Simulation summary

We ran r²SCAN+D3(BJ) on POF in Pna21, #33 (remark: doubtful: two programs disagree under rVV10) and found that its V/N is 16.2 Å³/atom.

When Zr2Hf3Ir in R-3m, #166 is calculated with optB88-vdW, the V/N is 21.2 Å³/atom.

When Ga3B4As7 in R3m, #160 is calculated with HSE06 hybrid DFT, the calculated electronic band gap is 0.96 eV.

We ran LAK on Cu2InAuSn2 in P-4m2, #115 and found that its average DOS within approximately ±0.4 eV of the Fermi level is 0.300 states/eV per atom.

We ran DFT-LDA on LaMn2AlGaSi in P4mm and found that its calculated electronic band gap is 0.00 eV.

When CoAgTe4 in P2/m is calculated with GGA-PBEsol, the average DOS within approximately ±0.2 eV of the Fermi level is 0.543 states/eV per atom, the isotropic shear modulus μ (Hill approximation) is 24.51 GPa, the Hill-averaged Young's modulus is 62.52 GPa, the Poisson's ratio (Voigt–Reuss–Hill average) is 0.275, the longitudinal acoustic velocity (polycrystalline average) is 3.179 km s⁻¹ and the polycrystalline transverse sound velocity is 1.770 km s⁻¹.

When CaMgPCl in R-3m, #166 is calculated with PET-OMAD-S+D3(BJ) (machine-learned potential), the isotropic shear modulus μ (Hill approximation) is 24.66 GPa, the Hill-averaged Young's modulus is 61.41 GPa, the second-order elastic constant C11 is 95.11 GPa, the second-order elastic constant C12 is 38.86 GPa, the second-order elastic constant C13 is 26.86 GPa and the second-order elastic constant C33 is 36.39 GPa.

We ran GGA-PBEsol on La4Se3SPo2 in Cm, #8 and found that its static k value is 17.1.

When Mg2CdHgS2Se2 in Pmm2, #25 (under biaxial strain of +3% in the (010) plane, other dimensions fixed) is calculated with DD-r²SCANH+SOC, the calculated direct band gap is 2.378 eV.

When HfGeO4 in I41/a (-1.2% biaxial strain in the (001) plane) is calculated with r2SCAN meta-GGA, the frequency of the lowest Γ-point optical mode (negative values denote imaginary frequencies) is 145.1 cm⁻¹, the average electronic part of the relative permittivity is 4.311, the n_∞ (orientational average) is 2.076 and the refractive index difference n_e − n_o is -0.049.

When Mg2CdZnTe4 in P-4m2 is calculated with GGA-PBEsol, the static k value is 9.7.

We ran GGA-PBEsol on SrCaMn4P4 in Cmmm, #65 and found that its average DOS within approximately ±0.4 eV of the Fermi level is 0.753 states/eV per atom, its spin polarisation of the electronic states near the Fermi level is -34.44 %, its highest Γ-point phonon frequency of the simulation cell is 402.4 cm⁻¹, its largest on-site spin moment is 1.207 μB and its alloy formation enthalpy from the I4/mmm parent compounds CaMn2P2 and SrMn2P2 is 19.38 meV atom⁻¹.

When Ba3SrBi2O in Immm, #71 is calculated with DFT-LDA, the effective mass of electrons is 0.14 m₀.

When BeZn5SSe5 in Pm, #6 is calculated with r2SCAN meta-GGA, the effective mass of electrons is 0.16 m₀.

We ran PET-OMAD-S (machine-learned potential) on alpha-germanium(II) telluride in R3m, #160 and found that its average lattice thermal conductivity at room temperature is 5.691 W m⁻¹ K⁻¹, its κ_lat ⊥ c at room temperature is 5.799 W m⁻¹ K⁻¹, its lattice thermal conductivity parallel to c (300 K) is 5.475 W m⁻¹ K⁻¹ and its isotropic average of the lattice thermal conductivity tensor at room temperature in the absence of isotopic disorder is 5.837 W m⁻¹ K⁻¹. Experimentally, it has a thermal conductivity of 3 W/(m K) (1e+21 carriers per cm³, 300 K, lattice part, pristine, p-type), a thermal conductivity of 8 W/(m K) (rhombohedral, 300 K, total, p-type with high carrier concentration) and a thermal conductivity of 3 W/(m K) (300 K, lattice part).

When I2Br in C2, #5 is calculated with DFT-LDA (remark: doubtful: it relaxed to a cell whose proportions differ from the given one's by over 8%; without LO-TO splitting), the highest optical phonon frequency at Γ is 174 cm⁻¹.

We ran HSE06 hybrid DFT on WRhPtNi in I-4m2 and found that its calculated electronic band gap is 0.00 eV.

When ordered ZnSe0.4Te0.6 in R3m, #160 is calculated with HSE12s+SOC, the calculated direct band gap is 1.349 eV.

When TaReSi in P-62m, #189 is calculated with DFT-LDA, the V/N is 14.5 Å³/atom.

When MgCdZnTe3 in P1, #1 is calculated with MACE-MPA-0+D3(BJ) (machine-learned potential), the V/N is 32.2 Å³/atom.

When BaGe2Te3 in P-3m1, #164 is calculated with GGA-PBEsol (remark: without LO-TO splitting), the highest optical phonon frequency at Γ is 160 cm⁻¹.

When AlBP2 in P-4m2, #115 (+0.5% isotropic strain within the (001) plane) is calculated with PET-OMAD-S (machine-learned potential), the average lattice thermal conductivity at room temperature is 93.64 W m⁻¹ K⁻¹, the κ_lat ⊥ c at room temperature is 101.1 W m⁻¹ K⁻¹, the lattice thermal conductivity parallel to c (300 K) is 78.65 W m⁻¹ K⁻¹ and the isotropic average of the lattice thermal conductivity tensor at room temperature in the absence of isotopic disorder is 95.03 W m⁻¹ K⁻¹.

We ran PET-MAD-S 1.6 (machine-learned potential) on NbCu in P4/mmm and found that its compression modulus is 159 GPa.

We ran r2SCAN meta-GGA on LiMnBr4 in I-4, #82 and found that its effective mass of electrons is 2.08 m₀.

We ran GGA-PBEsol on HgCd4STe4 in R3m (remark: without LO-TO splitting) and found that its highest optical phonon frequency at Γ is 263 cm⁻¹.

We ran r²SCAN+D3(BJ) on Tl3Ga3S3Te2Se in P31m, #157 (remark: without LO-TO splitting) and found that its highest optical phonon frequency at Γ is 265 cm⁻¹.

When InAl2NP2 in P3m1, #156 (at 4 gigapascals) is calculated with r2SCAN meta-GGA, the calculated electronic band gap is 0.50 eV.

When MoSi2-type Au2Al in I4/mmm (+3% biaxial strain in the (110) plane) is calculated with mBEEF (remark: doubtful), the strain energy per atom is 15.12 meV atom⁻¹.

When TiCrRu5Ir in Amm2, #38 is calculated with GGA-PBEsol, the V/N is 13.4 Å³/atom.

We ran GGA-PBEsol on MgCdZnS3 in Imm2, #44 and found that its reciprocal of the direction-averaged inverse hole effective mass is 0.466 m₀, its isotropic shear modulus μ (Hill approximation) is 21.59 GPa, its Hill-averaged Young's modulus is 58.33 GPa, its Poisson's ratio (Voigt–Reuss–Hill average) is 0.351 and its longitudinal acoustic velocity (polycrystalline average) is 5.008 km s⁻¹.

When Na2CuPS4 in I-4, #82 is calculated with r2SCAN meta-GGA, the theoretical density is 2.666 g cm⁻³, the mean nearest-neighbour distance is 2.296 angstrom, the lattice constant a is 6.403 angstrom, the c-axis lattice parameter is 8.167 angstrom and the average Na-site bond length (4 nearest neighbors) is 2.881 angstrom.

When CaNi4SiP2 in P4/mmm, #123 is calculated with HSE06 hybrid DFT (remark: without LO-TO splitting), the highest optical phonon frequency at Γ is 387 cm⁻¹.